Ni<sub>2</sub>Al<sub>3</sub> (#164), bromine interstitial, Br pushes one Ni aside and takes its lattice position, HBr/H<sub>2</sub> atmosphere at 1 bar of each gas, barring compound formation by PBEsol on rescaled r2SCAN geometries (remark: not checked against measurements; the lowest interstitial has a host atom off its site, which may take a high barrier to reach) → log₁₀ solubility of Br (Br/host atomic ratio) at 100 °C -50.7, log₁₀ solubility of Br (Br/host atomic ratio) at 400 °C -30.1, log₁₀ solubility of Br (Br/host atomic ratio) at 800 °C -20.5
polar-face SiO<sub>2</sub>/4H-SiC interface with a C adatom dangling bond over a second-layer C, backed by three Si, 0.5 Å into the amorphous SiO2 from interface 1, the Si face, (0001), of 4H-SiC against SiO2, total charge 0, reaction: C• + HF → C-F + H by HSE06 (remark: one path at one site in one model; the released atom ends up bonded, not free; an end point may not be fully relaxed; the path dips below its start; not checked against measurements) → energy difference between final and initial states, E<sub>f</sub> − E<sub>i</sub> -0.41 eV
(101)-oriented α-cristobalite SiO<sub>2</sub> with surface concentrations of 2.4 × 10¹⁴ OSi(CH3)3/cm² and 2.4 × 10¹⁴ OH/cm², C atom (in a molecule with no bond to the surface; bonded to H, 2 C and Hf; one of 8 alike) of intact adsorbed Hf(MeCp)2Me(OMe), areal coverage of 0.61 per square nanometer by HSE06 ΔSCF on r2SCAN+rVV10 geometries (remark: its lab check passed, but had no case like this; one of several forms of this termination) → C 1s BE (vs. E<sub>vac</sub> of the adsorbate-free surface, one-point calibration to experiment) 289.08 eV
F-doped Σ5 (001) twist grain boundary of fcc Ir, taking the place of iridium atoms, 2.71 solute atoms per square nanometre by PBEsol + SOC + Landauer transport (remark: the same calculation in r2SCAN missed its lab check on pure metals' clean boundaries; the solute changed the boundary's structure; may not be converged) → change in specific resistance relative to the clean grain boundary 0.135 fΩ m², RA product 0.747 fΩ m², mean electron reflection probability 59.0 %, Landauer G/A 0.7890 ×10¹⁵ S/m²
Sb at the coincidence interface of Cu(111) with Ru(0001), one solute atom per 0.72 nm², matched at 13:12 surface cells, rotated by 16.1°, Ru strained by -2.7% and -2.7% by r2SCAN (remark: this method missed its lab check; an idealized interface, with no sites tried inside the Ru; the conductor would break within itself first) → change in Griffith work of interfacial separation per solute atom (Rice-Wang, negative if embrittling), solute on the ruthenium fracture surface -1.94 eV, change in ideal work of separation per area, solute remaining on the Ru surface -0.43 J/m^2
hydroxylated MgO(111) (13.1 bridging OH/nm²), surface O atom (bonded to H and 2 Mg, and to Si of the adsorbate; donating an H bond to Cl; 0.3 Å above the adsorbate-free surface's top heavy atom; one of 2 alike) beside reacted SiH2Cl2 (split into SiH2 (on O) and 2 × Cl (with no bond to the surface)), areal coverage of 1.09 per square nanometer by r2SCAN+rVV10 (remark: other products may be lower) → O–H bond length 1.09 angstrom, shortest O-Mg bond distance 2.20 angstrom, maximum O–Mg bond length 2.22 angstrom, interatomic distance of the O-Si bond (substrate to adsorbate) 1.69 angstrom, H···Cl distance of the donated hydrogen bond 1.73 angstrom
N<sub>2</sub> on hydroxylated β-phase Ga<sub>2</sub>O<sub>3</sub>(010), 5.8 terminal and 5.8 bridging OH per nm², intact molecule, surface coverage 0.73 nm^-2 by ωB97M-V//r2SCAN+rVV10 (remark: not checked against measurements) → adsorption energy (negative if bound) -0.20 eV
amorphous In-Zn-O with In:Zn = 2:1, O atom (bonded to 3 In and 1 Zn; 3.57 Å from the defect) (the lower in coupling of 2 such) at an O vacancy (charge +2; the missing O was bonded to 3 In; nearest metals In at 2.0 Å, In at 2.5 Å, In at 3.4 Å, In at 3.5 Å and In at 3.7 Å) by LAK on r2SCAN geometries (remark: such values missed their lab check; a learned potential made the glass) → ¹⁷O quadrupolar coupling constant C_Q 2.42 MHz
Ta<sub>2</sub>N (#162), argon interstitial, argon in its most stable position, adjacent to 6 Ta and 6 N, with off-site displacement of host Ta by r2SCAN → QTAIM atomic charge q(Ar) -0.34 e, Ar Bader volume 13.3 Å^3
HfSiO<sub>4</sub> (#141), substitutional aluminum on the silicon site neighboring substitutional fluorine on the oxygen site, Cs-symmetric defect, net charge 0 by RPBE at r2SCAN's lattice → mean separation of the defect's aluminum atom from 3 neighbouring oxygen atoms 1.700 angstrom, d(F–Al) at the defect 1.765 angstrom
S_Si substitutional defect at the coincidence-site interface of tetragonal-phase WSi<sub>2</sub>(110) and Ta-terminated WC-structured TaN(0001), interfacial solute density of one atom per 0.71 nm², 4:9 surface cells in coincidence at 0.2°, TaN side strained by 3.1% and 2.3% by r2SCAN (remark: not checked against measurements; an idealized interface, with no sites tried inside the TaN; the host has moments that may be an artifact; the conductor would break within itself first) → E<sub>seg</sub> at the TaN fracture surface vs. a bulk WSi<sub>2</sub> substitutional site (negative = bound) -5.05 eV
SiHI2 adsorbed on Ni/Si-terminated NiSi(111) precovered with 6.9 Cl per nm², 1.16 nm² cell by RPBE//rev-vdW-DF2 (remark: the same calculation in rev-vdW-DF2 missed its lab check on clean surfaces) → formation energy relative to HI(g), SiH<sub>4</sub>(g) and H<sub>2</sub>(g) 0.12 eV
amorphous Ga-Zn-O with Ga:Zn = 5:1, Ga atom (bonded to 4 O; 3.79 Å from the defect) at interstitial H (charge -1; as H on metal; nearest metals Ga at 1.5 Å, Ga at 2.4 Å, Ga at 2.6 Å, Ga at 3.0 Å and Ga at 3.1 Å) by LAK on r2SCAN geometries (remark: such values missed their lab check; a learned potential made the glass; usually not the lowest form at this charge) → nuclear quadrupole coupling constant C_Q of ⁷¹Ga 26.0 MHz
Mo–O bond cleavage in MoO<sub>2</sub>(OH)-OMoO<sub>2</sub>OH (a cluster model of MoO<sub>3</sub>) by OH⁻ in aqueous solution, with 4 extra water molecules treated explicitly, 1 mol L⁻¹ etchant, via hydrolysis by PBE0-D3(BJ)/SMD//B3LYP-D4 (remark: this method missed its lab check; includes the metal's uptake of water; the metal may hold too few waters; forms with a further bridge, which can be much lower, were left out) → G(reactant complex) − G(separated reactants) at 25 °C -113.5 kJ/mol, transition-state Gibbs energy with respect to the separated reactants (Mo–O scission, 25 °C) -55.7 kJ/mol, ΔG of the product complex vs. separated reactants (25 °C) -94.5 kJ/mol
monoclinic ZrO<sub>2</sub>, substitutional tellurium on the oxygen site, charge +1, spin 1/2, on the O site with 3 Zr at a mean 2.09 Å, about C1 symmetry, nucleus: Zr with 6 O at 2.04 to 2.31 Å and 1 Te at 2.71 Å, 2.71 Å from the atom with the most spin by r2SCAN on HSE06 geometries (remark: this charge is never the stable one; the isotropic part lacks core polarization; in a test radical the isotropic part was over 25% off the all-electron value) → ⁹¹Zr dipolar hyperfine term T (A∥ = a<sub>iso</sub> + 2T) -13.7 MHz
Br-modified Al(110) (8.9 Br nm⁻² added to the bare surface), recoil ejection of Br from the surface, outermost Br coordinated to 1 Al of the surface, kicked straight out along the normal, lateral cell area 0.90 nm², 0 K by PBEsol on r2SCAN geometries (remark: the same calculation in r2SCAN missed its lab check on differences between elements' cohesive energies) → unrelaxed binding energy of Br (cost of removal as a neutral atom, all atoms fixed) 4.41 eV